Simulation summary

formula	space group	case	method	remark	result
yttrium orthoscandate	#161	-	PBEsol	-	volume per atom 12.6 Å3/atom
MgTiGa2	P4/mmm	-0.8% uniaxial strain along [001]	PBEsol	-	volume per atom 15.9 Å3/atom
Cd3HgS2Se2	#160	-	HISS	-	C13 41.28 GPa; C33 96.23 GPa; C44 16.03 GPa; isotropic Poisson ratio (VRH) 0.358; polycrystalline longitudinal elastic wave velocity vl 3.787 km/s; S-wave velocity of the polycrystalline material 1.780 km/s
AsNaSn	#186	-	r²SCAN+rVV10	-	volume per atom 26.8 Å3/atom
SSe3Ta4Zr4	#107	-	rVV10	without LO-TO splitting	highest optical phonon frequency at Γ 313 cm⁻¹
SrAu2Ga	R-3m	-	PBEsol	-	formation energy per atom -0.56 eV per atom
CdMgTe5Zn3	#160	-	PBEsol	doubtful	mean high-frequency relative permittivity 8.230; zero-frequency electronic refractive index (directional average) 2.869
ClSbSr4Te2	#139	-1.2% biaxial strain parallel to (100)	r2SCAN	without LO-TO splitting	highest optical phonon frequency at Γ 148 cm⁻¹
Mo4Nb2Ta	#160	-	r2SCAN	-	volume per atom 16.5 Å3/atom
CdHg4SSeTe3	#8	-	optPBE-vdW	-	formation energy per atom -0.18 eV per atom
Cu3Au-type Ir3Ti	-	-	MACE-MPA-0 (machine-learned potential)	-	lowest zone-center optical phonon frequency (negative if imaginary) 122.6 cm⁻¹
As4Ge3	#215	with the lattice vectors of Sn3As4	PBEsol	-	calculated band gap 0.00 eV
AlAsBiTe4Tl	#10	-	PET-OMat-S (machine-learned potential)	-	formation energy per atom -0.07 eV per atom
GaOTi6	#148	-	LAK	-	density of electronic states g(E) within roughly 0.2 eV on either side of the Fermi level 0.734 states/eV per atom
MoNbS3Se	#156	uniaxial strain ε = +1.5% along [11-20]	r²SCAN+D3(BJ)	-	volume per atom 19.4 Å3/atom
CoN2W	#186	-	PET-OMat-S (machine-learned potential)	not the ground state	G_VRH 108.3 GPa; aggregate Young's modulus Y (VRH) 284.1 GPa; C11 464.5 GPa; C12 141.2 GPa; C13 136.4 GPa; C33 505.6 GPa
AlAsGa2P2	#44	+3% biaxial strain parallel to (010)	r2SCAN	without LO-TO splitting	highest optical phonon frequency at Γ 418 cm⁻¹
Pb3S2Se2Sn	#65	at a pressure of 6 GPa	r2SCAN	without LO-TO splitting	highest optical phonon frequency at Γ 244 cm⁻¹
Ag2GeSnTe4	#42	-	PBEsol	-	B0 35 GPa
PdPtSr2	#225	-	OFR2	doubtful	average Fermi velocity 4.511 10⁵ m/s
C6MoTa4V	#164	-	PBEsol	-	lowest zone-center optical phonon frequency (negative if imaginary) 78.45 cm⁻¹
Ba2AgCuAl6	R-3m	-	LDA	-	density of electronic states g(E) within roughly 0.2 eV on either side of the Fermi level 0.353 states/eV per atom
Hg5MgSe4Te2	#156	-	r2SCAN	without LO-TO splitting	highest optical phonon frequency at Γ 245 cm⁻¹
Ca3S2Se	#164	-	PET-OMat-S (machine-learned potential)	-	G_VRH 36.17 GPa; aggregate Young's modulus Y (VRH) 88.59 GPa; C11 99.38 GPa; C12 28.21 GPa; C13 33.20 GPa; C33 94.74 GPa